Calculations on a C atom (bonded to H, 2 C and Mg; one of 7 alike) of intact adsorbed MgCp2 on α-cristobalite SiO$_2$(101) surface with 4.9 single silanol groups per nm² (adsorption density 0.61 nm⁻²) with PBEsol ΔSCF on r²SCAN+rVV10 geometries (remark: its lab check passed, but had no case like this; partly dissociated, with a bond stretched by over 18%) yield a core-level C 1s binding energy (from the vacuum level of the adsorbate-free surface, calibrated to one measured line) of 289.55 eV.

Calculations on a C atom (in C8H12Pt; bonded to H, 2 C and Pt) of reacted Pt(MeCp)Me3 (split into C8H12Pt (on Al and Ru), CH3 (on Al and Ru) and H (on Ru)) on RuAl(110) (clean surface) (adsorption density 1.00 nm⁻²) with RPBE ΔSCF on r²SCAN+rVV10 geometries (remark: its lab check passed, but had no case like this; other products may be lower) yield a core-level C 1s binding energy (from the Fermi level, calibrated to one measured line) of 284.00 eV.